- Pt$_{3}$NiGe$_{4}$ (space group Pm, monoclinic): PBEsol (remark: without LO-TO splitting) highest phonon wavenumber at q = 0 (without LO–TO splitting) 271 1/cm
- Ag$_{2}$MnGeSe$_{4}$ (space group I-42m, tetragonal): LDA net magnetization 0.62 μB/atom
- ordered HfBr$_{2.5}$Cl$_{0.5}$ (space group Amm2, orthorhombic): r²SCAN+D3(BJ) bulk modulus K 14 GPa
- Hf2ZrGeSe8 (space group Cmmm): PBEsol near-Fermi-level density of states (DOS, window half-width ≈ 0.4 eV) 0.432 states/eV per atom
- PtCu$_{3}$ (space group Pmm2, orthorhombic), uniaxial strain ∥ [010]: -1%: PBEsol atomic volume 12.5 Å^3/atom
- Cu$_{4}$Zn$_{2}$SnGeSe$_{8}$ (space group C2, monoclinic), at 0.5 gigapascals: PBEsol atomic volume 21.9 Å^3/atom
- MnRh$_{2}$Ga$_{4}$ (space group P4/mmm, tetragonal): PBEsol atomic volume 14.4 Å^3/atom
- AlSbSe (space group P21/m): r²SCAN+D3(BJ) hole conductivity effective mass (directional harmonic mean) 0.968 m_e